Simulation summary

InGaAlP<sub>3</sub> [P3m1] was studied in GFN1-xTB (tight binding), where its C<sub>44</sub> equals 29.64 GPa, its Hill-averaged Poisson ratio equals 0.293, its H<sub>V</sub> (empirical estimate) equals 5.106 GPa, its isotropic aggregate V<sub>P</sub> equals 5.644 km s⁻¹, its polycrystalline transverse sound velocity equals 3.052 km s⁻¹ and its Debye temperature (elastic) equals 355.5 K.
Within PBE+SOC, fluorite-type PtSn<sub>2</sub> is found to have an electronic density of states near the Fermi level (within about 0.2 eV) of 0.354 states/eV per atom and a mean carrier speed at the Fermi energy of 8.310 10⁵ m/s.
Within SCAN, AlB2-type ZrB2 [P6/mmm] is found to have an electronic density of states near the Fermi level (within about 0.2 eV) of 0.101 states/eV per atom.
Ni<sub>2</sub>AgSn [Fm-3m] was studied in PBEsol, where its C<sub>44</sub> equals 82.48 GPa and its Hill-averaged Poisson ratio equals 0.400.